First-principles data

compound	symmetry	functional	result	experimental value
NiPt$_{2}$Au	P4mm	r²SCAN	minimum nickel–platinum bond distance d$_{min}$ 2.57 Å; minimum nickel–gold bond distance d$_{min}$ 2.68 Å; nearest-neighbour spacing d(Pt–Pt) 2.78 Å	-
pentlandite-type Co$_{8}$RhS$_{8}$	-	r²SCAN	reflectivity (450 nm) 61 %; reflectivity (550 nm) 58 %; reflectivity (633 nm) 55 %; reflectivity (650 nm) 54 %	-
Rb$_{3}$TaTe$_{2}$Se$_{2}$	Fmm2	r2SCAN+rVV10	CBM effective mass 1.00 m0	-
Rh$_{2}$CuBi	Fm$\bar{3}$m	r²SCAN	net magnetization 0.031 T; degree of spin polarisation at the Fermi energy 27 %	-
BaCuAl	P4/nmm	r2SCAN+rVV10	real part of the relative permittivity at 633 nm -6.2; imaginary dielectric function ε$_{2}$(633 nm) 9.6	-
γ-MnS	P63mc	r2SCAN shifted to the HSE06 gap	index of refraction at 589 nm for light polarized perpendicular to the c-axis 2.36; n$_{c}$(589 nm) 2.37	refractive index 2.45 (wurtzite, at 589 nm, average over directions), refractive index 2.45 (wurtzite, at 589 nm, mean over directions)
Li2TlLaO4	I-42m	r²SCAN	main component V$_{zz}$ of the EFG tensor at La 6.07 ×10²¹ V/m²; La-site field-gradient asymmetry parameter 0.00; magnitude of the La quadrupole coupling constant 30.2 MHz; highest pure quadrupole resonance frequency of lanthanum 6.48 MHz; main component V$_{zz}$ of the EFG tensor at O 8.13 ×10²¹ V/m²; O-site field-gradient asymmetry parameter 0.03	-
GdPa2O6	Immm	r²SCAN	5f-projected electron count per Pa site in the occupied bands 1.6; Pa 5f-band center vs. E$_{F}$ (occupied states) -3.90 eV; 2p-projected electron count per O site in the occupied bands 4.7; O 2p-band center vs. E$_{F}$ (occupied states) -5.59 eV	-